DFT results

r2SCAN+rVV10 gives aniline adsorbed on bare W(110) (coverage 0.88 per nm², intact) (remark: this method missed its lab check) an adsorption energy (negative if bound) of -3.68 eV.

ωB97M-V//ωB97X-D3(BJ) gives the gas-phase unimolecular decomposition of the C<sub>2</sub>Cl<sub>4</sub> cation to CCl<sub>2</sub>CCl + Cl⁺ (parent molecule: tetrachloroethylene) (remark: not checked against measurements) a dissociation energy at 0 K of 7.79 eV.

LAK on r2SCAN geometries gives an H atom (of a hydroxyl; nearest O at 0.979 and 1.91 Å; its O has In at 2.17 Å (which has 6 O), Ga at 2.17 Å (6 O), In at 2.34 Å (5 O)) at an O vacancy holding two H (charge +2; as one H on metal and a hydroxyl; the missing O was bonded to 3 In; nearest metals In at 1.8 Å, In at 2.2 Å, In at 2.3 Å, In at 3.7 Å and In at 3.7 Å) in a-InGaO (In:Ga = 3:1) (remark: such values missed their lab check, which had only other elements; a learned potential made the glass) a quadrupole coupling C_Q of ²H of 0.256 MHz and a field-gradient asymmetry η of 0.04.

DFT-HSE06 gives Heusler ScCu2Ga (space group Fm-3m) (r2SCAN structure) a mean Fermi velocity of 7.91 ×10⁵ m/s.

HSE06 (partly with r2SCAN force constants) + T-matrix and Boltzmann transport predicts that F on C's site in 4H-SiC (space group P63mc) (4H polytype, hexagonal (h) C site, charge -1, F relaxed off the site, no free-carrier scattering, 1e20 defects/cm³) (remark: the same calculation in r2SCAN missed its lab check on dopants that give free carriers; the defect's scattering is probably a little low; from a small supercell, whose images affect the defect strongly) has a mean phonon-defect scattering rate from the force-constant change alone (2 THz) of 0.63 ns⁻¹, a mean phonon-defect scattering rate from the force-constant change alone (3 THz) of 4.0 ns⁻¹, a mean phonon-defect scattering rate from the force-constant change alone (4 THz) of 19 ns⁻¹, a mean phonon-defect scattering rate from the force-constant change alone (6 THz) of 210 ns⁻¹, a mean phonon-defect scattering rate from the force-constant change alone (8 THz) of 170 ns⁻¹ and a mean phonon-defect scattering rate from the force-constant change alone (12 THz) of 130 ns⁻¹.

rev-vdW-DF2 predicts that one molybdenum atom incorporated on the silicon sublattice of CoSi at 4.4 Å below the Co/Si-terminated (100) face (remark: this method missed its lab check on pure metals; the clean slab may be magnetic) has a substitution energy (Mo taken from solid Mo, Si returned to solid Si) of 2.01 eV.

CCSD(T)//ωB97M-V gives the gas-phase reaction Pb(OMe)2 → PbH(OMe) + HCHO (remark: not checked against measurements; the saddle lies below the separated products) an activation enthalpy at 298 K (one step) of 126.9 kJ/mol.

r2SCAN+rVV10//rev-vdW-DF2 gives the reaction CH2CHC(O)CHC* → CHCHC(O)CHC* + H* on Ru(0001) (remark: not checked against measurements) a reaction energy (each species adsorbed separately) of -0.27 eV.

r2SCAN+rVV10 gives the reaction MoO2Br2 → MoOBr2* + O* at a full inhibitor layer of acetylacetone (enol) (bound by Hacac → C5H7O2* + ½ H2; 3.3 per nm²) on bare Mo(110) (1.54 nm² cell) a Bader charge of the reacting O atom at the transition state of -1.03 e.

ωB97M-V//ωB97X-D3(BJ) gives the gas-phase unimolecular decomposition of the WFCl<sub>3</sub> cation to WFCl<sub>2</sub> + Cl⁺ (remark: not checked against measurements) a dissociation energy at 0 K of 8.46 eV.

rev-vdW-DF2 gives the reaction NbCp2* → Nb(cyclo[CCHCHCHCH])(Cp)* + H* on Si-terminated NbSi2(10-12) (remark: this method puts whole depositions too far uphill) a reaction energy (each species adsorbed separately) of -0.85 eV.

r2SCAN+rVV10 gives the reaction HF(g) → F(surface) + 1/2 H2(g) on F-adsorbed GaN(10-10) (θ = 12.2 F/nm², initially adsorbate-free surface) (surface unit cell of 0.99 nm²) (remark: not checked against measurements; a rebuilt layer, which a real surface needn't reach) a mean reaction energy (from zero up to this coverage) of -0.45 eV.

r2SCAN ΔSCF on r2SCAN+rVV10 geometries predicts that an O atom (in C5HF6O2, which has no bond to the surface; bonded to C; accepting an H bond from N; one of 2 alike) of reacted hexafluoroacetylacetone (enol) (split into C5HF6O2 (with no bond to the surface) and H (on N)) on AlN(0001) with 0.75 ML NH<sub>2</sub> and 0.25 ML NH<sub>3</sub> together capping every top Al atom (surface coverage 1.00 nm⁻²) (remark: its lab check passed, but had no case like this; the slab has an unscreened polarization field; the slab's own field lowers the top's lines by roughly 0.55 eV against the substrate's; other products may be lower) has a core-level O 1s binding energy (from the vacuum level of the adsorbate-free surface, calibrated to one measured line) of 534.94 eV.

PBEsol on HSE06 geometries gives a Ge monovacancy (V<sub>Ge</sub>) in alpha-quartz germanium(IV) oxide (q = -1, S = 1/2, approximately C1 symmetry) (remark: this charge is never the stable one; another electronic state than HSE06's) a net spin on all the Ge atoms of -0.01 electrons and a net spin on all the O atoms of 1.01 electrons.

DFT-PBEsol predicts that the complex formed by an O atom occupying a S lattice site and a S monovacancy (O<sub>S</sub>–V<sub>S</sub>) in zinc-blende ZnS (in the most stable geometry along its diffusion pathway) (remark: a rival form or path lies close; not checked against measurements) has a relaxation volume (charge 0) of -37.3 Å³.

DFT-HSE06 gives ZrO<sub>2</sub> (polar orthorhombic Pca2₁) doped with Tm on 18.8% of the cation sublattice and charge-balanced by vacancies on 4.69% of O sites (no applied stress, random alloy modelled by one Zr<sub>26</sub>Tm<sub>6</sub>O<sub>61</sub> SQS, single-domain, axis convention: 1 the longest axis, 3 parallel to P on the fluorite-referenced branch) (remark: not checked against measurements; the polar phase is strongly distorted) an elastic constant C44 of 64 GPa, an elastic constant C55 of 58 GPa and an elastic constant C66 of 67 GPa.

r2SCAN + Boltzmann transport with a constant mean free path predicts that CaCdGe (space group P-62m) (relaxed using the r2SCAN functional) (remark: this method missed its lab check; its Fermi surface is small, so slight doping could change this greatly; the bands' parts of the mean Hall coefficient nearly cancel, so unequal scattering could change even its sign) has an apparent carrier density from the size of the mean Hall coefficient at 295 K of 0.103 ×10²² cm⁻³ and a Hall mobility at 295 K per nm of mean free path of 2.11 cm²/(V s).

r2SCAN+rVV10 gives the etch step *CuF + *F → CuF2(g) (the Cu is an adatom, and takes F from the terrace) on (111) surface of copper carrying 4.6 F per nm² on the terrace (surface unit cell of 0.88 nm²) (remark: not checked against measurements; the open-shell product is less sure) an overall barrier (largest rise from any state to a later one, desorption included) of 3.13 eV.

DD-r2SCAN gives a vacancy of O next to a vacancy of O in InGaZnO4 (space group P2/m) (with its cations ordered, on the O site with 3 In + 1 Zn neighbours at a mean 2.12 Å and the O site with 3 In + 1 Zn neighbours at a mean 2.12 Å, net spin 1 μB at charge +1 and 0 μB at charge 0, in a metastable form at charge 0) (remark: one charge is never the lowest (negative U); such values missed their lab check) a relaxation energy (charge +1, from the geometry of charge 0) of 1.21 eV, a Huang Rhys factor (charge +1, from the geometry of charge 0) of 69, an effective phonon energy (charge +1, along the +1/0 configuration coordinate) of 15 meV, a relaxation energy (charge 0, from the geometry of charge +1) of 0.84 eV, a Huang Rhys factor (charge 0, from the geometry of charge +1) of 47 and an effective phonon energy (charge 0, along the +1/0 configuration coordinate) of 13 meV.

DFT (LDA) gives the Ni-on-Al substitutional defect at a CsCl-type RuAl Σ5 (310)[001] symmetric tilt CSL boundary (solute coverage of 3.55 nm⁻²) (remark: the functionals differ on the solute's moment) a magnetic moment of the Ni solute of 0.00 μB.

HSE06 on r2SCAN geometries predicts that a Zn atom (bonded to 4 O; 3.97 Å from the defect) at an O vacancy holding one H (charge +1; as H on metal; the missing O was bonded to 1 Ga and 3 Zn; nearest metals Ga at 1.7 Å, Zn at 2.1 Å, Zn at 2.4 Å, Zn at 2.8 Å and Zn at 3.3 Å) in amorphous oxide with a metal composition of In:Ga:Zn = 1:3:6 (remark: such values missed their lab check; a learned potential made the glass; the sign means little, as η is near 1) has a quadrupole coupling C_Q of ⁶⁷Zn of 31.8 MHz.

r2SCAN + Boltzmann transport with a constant relaxation time gives LaSn<sub>2</sub> (space group Cmmm) (r²SCAN geometry, a < c < b setting) (remark: this method missed its lab check on Hall coefficients for a constant mean free path) an ordinary weak-field Hall coefficient at 295 K (negative if electron-like) (field along a) of 6.87 ×10⁻¹⁰ m³/C, an ordinary weak-field Hall coefficient at 295 K (negative if electron-like) (field along b) of -4.43 ×10⁻¹⁰ m³/C, an ordinary weak-field Hall coefficient at 295 K (negative if electron-like) (field along c) of 2.49 ×10⁻¹⁰ m³/C and an ordinary weak-field Hall coefficient at 295 K (negative if electron-like) (averaged over directions) of 1.64 ×10⁻¹⁰ m³/C.

DFT-r2SCAN gives Sn-alloyed polar Pca2₁ HfO<sub>2</sub> with Sn on 6.25% of cation sites (stress-free, Hf<sub>30</sub>Sn<sub>2</sub>O<sub>64</sub> SQS supercell, one configuration) (remark: not checked against measurements) a mean optical permittivity of 4.70.

DFT-HSE06 gives the complex formed by a vacancy and H in an interstitial position (V<sub>C</sub>–H<sub>i</sub>) in cubic diamond (carbon) (charge -1, spin 1, about C3v symmetry, nucleus: H with 1 C at 1.07 Å, part of the defect, 1.95 Å from the atom with the most spin) a principal ¹H hyperfine value (smallest in size) of -0.46 MHz, a principal ¹H hyperfine value (middle in size) of 1.57 MHz and a principal ¹H hyperfine value (largest in size) of 1.57 MHz.